Formula  Case  Functional  Remark  (0/1+) charge transition level above the VBM [eV]  Pressure coefficient of ε(+1/0) − EV [meV/GPa]  Pressure coefficient of the (+1/0) transition level relative to the conduction band, as depth below the CBM [meV/GPa]
ferroelectric orthorhombic hafnia  vacancy-vacancy pair (VO–VO), most stable configuration of each charge state  DD-r²SCAN  its two charges lie on unlike sites or axes; not checked against measurements  4.41  -9  20